First-principles data

| formula | space group | theory | mass per unit volume [g/cm^3] | E_hull (compound itself excluded from the hull) [meV per atom] | E_coh [eV/atom] | density of states at the Fermi level [per eV per atom] |
|---|---|---|---|---|---|---|
| yttrium hafnium nitride (YHf2N4) | I-42d | r²SCAN | 10.29 | 284 | 6.69 | 0.29 |